First-principles data

According to DFT-PBEsol, the (0 0 1) surface plane of Cu5Co2 [C2/m, monoclinic] (7.6 Å thick) has an E_surf of 3.04 J/m2.
At the BEEF-vdW level, the (1 0 0) surface plane of Ga2ZnCuLa [I-4m2, tetragonal] (8.5 Å thick) (remark: doubtful: it includes the strain energy of another functional's geometry) shows an E_surf of 1.21 J/m2.
At the DFT (r2SCAN) level, the (1 0 1) surface plane of Mo4Nb5 [I4/mmm, tetragonal] (12.1 Å thick) shows an E_surf of 2.97 J/m2.
According to r²SCAN+rVV10, the (1 1 0) surface plane of GaCoTi2 [P4/mmm, tetragonal] (3.9 Å thick) has an E_surf of 1.96 J/m2.
According to HSE12s, the (0 0 1) surface plane of copper(II) tantalate [P-1, triclinic] (5.9 Å thick) (remark: not the ground state; doubtful: it includes the strain energy of another functional's geometry) has an E_surf of 1.38 J/m2.
At the r²SCAN+SOC level, the (0 0 1) surface plane of Pd4SrSi2 [P4_2/mnm, tetragonal] (7.5 Å thick) (remark: doubtful: it includes the strain energy of another functional's geometry) shows an E_surf of 1.38 J/m2.
According to DFT-PBEsol, the (10-11) surface of TaMo6 [R-3m] (7.6 Å film) has an E_surf of 3.48 J/m2.
At the EAM (force field) level, the (0 1 0) surface plane of WTi2 [P2_1/m, monoclinic] (11.2 Å thick) shows an E_surf of 1.68 J/m2.
According to hybrid DFT (HSE06), the (100) surface of ZrMnPt2 [I4/mmm] (6.0 Å film) (remark: doubtful: it includes the strain energy of another functional's geometry) has an E_surf of 1.71 J/m2.
According to DFT (r2SCAN), the (11-20) surface plane of Cu2CaAs2 [P-3m1, trigonal] (4.0 Å thick) has an E_surf of 0.67 J/m2.
According to rev-vdW-DF2, the (110) surface of Ba2Se3 [I41md] (6.4 Å film) (remark: doubtful: it includes the strain energy of another functional's geometry) has an E_surf of 0.56 J/m2.
According to r²SCAN+D3(BJ), the (1 0 1) surface plane of RhTa2Zr2 [I4/mmm, tetragonal] (6.5 Å thick) (remark: doubtful: it includes the strain energy of another functional's geometry) has an E_surf of 2.65 J/m2.
According to DFT (r2SCAN), the (11-20) surface plane of Co2La [P6/mmm, hexagonal] (3.9 Å thick) has an E_surf of 1.44 J/m2.
According to hybrid DFT (HSE06), the (10-10) surface plane of Mn4NbZr [P-3m1, trigonal] (4.2 Å thick) (remark: doubtful: it includes the strain energy of another functional's geometry) has an E_surf of 1.86 J/m2.
According to DFT (r2SCAN), the (110) surface of ScRuIn [I4mm] (4.7 Å film) has an E_surf of 1.46 J/m2.
At the WC level, the (10-10) surface plane of MnBaP2Se8 [P-3, trigonal] (10.5 Å thick) (remark: doubtful: it includes the strain energy of another functional's geometry) shows an E_surf of 0.14 J/m2.
According to r²SCAN+SOC, the (11-20) surface plane of InPd2Ti [P6_3/mmc, hexagonal] (8.7 Å thick) (remark: doubtful: it includes the strain energy of another functional's geometry) has an E_surf of 1.59 J/m2.
According to DFT-PBEsol, the (0 1 0) surface plane of AuBaSbTe3 [P2_1/m, monoclinic] (8.9 Å thick) has an E_surf of 0.34 J/m2.
At the r²SCAN+SOC level, the (0 0 1) surface plane of beta-SnLi (4.3 Å thick) (remark: doubtful: it includes the strain energy of another functional's geometry) shows an E_surf of 0.47 J/m2.
According to MACE-MPA-0 (machine-learned potential), the (0 1 0) surface plane of CaO3 [Aea2, orthorhombic] (9.1 Å thick) has an E_surf of 0.54 J/m2.
According to vdW-DF-C09, the (100) surface of KAu3Sn3 [Pmmn] (11.6 Å film) (remark: doubtful: it includes the strain energy of another functional's geometry) has an E_surf of 0.79 J/m2.
At the hybrid DFT (HSE06) level, the (1 0 0) surface plane of BiCuO3 [Pnma, orthorhombic] (6.6 Å thick) (remark: doubtful: it includes the strain energy of another functional's geometry) shows an E_surf of 0.29 J/m2.
According to DFT (r2SCAN), the (110) surface of Pb2SSe [I41/amd] (8.5 Å film) has an E_surf of 0.28 J/m2.
At the PET-OMat-S (machine-learned potential) level, the (11-20) surface plane of MgCa2S3 [P-3m1, trigonal] (9.7 Å thick) shows an E_surf of 0.85 J/m2.